Calculated properties

At the r2SCAN+rVV10 level, the reaction Se-Se + HCl → Se-Cl + H-Se of one molecule with one Se-Se bond in a-GeSe2 (at one 2.35 Å bond picked as typical, with the attacked Se bonded to 1 Se and 1 Ge, and the leaving Se to 1 Se and 1 Ge at an angle of 99° to the bond, with the molecule beside it, before it reacts) (remark: a learned potential made the glass) shows a net atomic charge on the attacked Se (Bader) of -0.25 e, a Bader charge of the leaving selenium of -0.20 e, a net Bader charge on the reacting molecule's Cl of -0.39 e and a Bader charge on the transferred H atom of 0.31 e.